Calculated properties

Calculations on ordered Sn0.5Si0.5O2 in P321 with LDA (remark: doubtful: it includes the strain energy of another functional's geometry) yield an enthalpy of formation of -2.27 eV/atom. Calculations on Mo6C5 in C2/m ((001) plane strained biaxially by -0.8%) with PW91 yield a near-Fermi-level density of states (DOS, window half-width ≈ 0.4 eV) of 0.603 states/eV per atom. With PBEsol, we obtain for PtCu2 in Fm-3m a near-Fermi-level density of states (DOS, window half-width ≈ 0.2 eV) of 0.397 states/eV per atom, a single-crystal elastic constant C11 of 141.4 GPa, a single-crystal elastic constant C12 of 148.0 GPa and a single-crystal elastic constant C44 of -4.26 GPa. With PET-OMat-S (machine-learned potential), we obtain for Y2PdCdSn4 in P4/mmm a V/N of 23.8 Å³/atom.